First-principles data

Crystal; Case; Theory; Remark; log10 of the uptake selectivity for Ru(0001) over SiOCH (ratio of rates) at 150 °C; log10 of the uptake selectivity for Ru(0001) over SiOCH (ratio of rates) at 250 °C; log10 of the uptake selectivity for Ru(0001) over SiOCH (ratio of rates) at 350 °C
adsorbate-free Ru(0001) against model SiOCH (methylated a-SiO2, 2.8 Si-bound CH3 and 1.4 OH per square nanometre); initial uptake of bis(cyclopentadienyl)cobalt with no inhibitor, at 10 Pa precursor; transition-state theory on optB88-vdW//r2SCAN+rVV10 (no better than guessing on published processes); "r2SCAN+rVV10 missed its lab check on sticking probabilities; first steps on ideal surfaces, not a film's selectivity; one patch of a glass that a learned potential made; the slab may have a lower form; this approach missed its lab check on selectivity; uptake on Ru(0001) may be too high"; 11.9; 9.6; 8.0